{"formula": "CuZr₃₂Te₃₁", "sg": "Cm", "xc": "r2SCAN", "density [g/cm³]": 7.31, "energy above competing phases [meV/atom]": 54, "cohesive energy [eV/atom]": 4.97, "states at Fermi level [per eV per atom]": 0.41}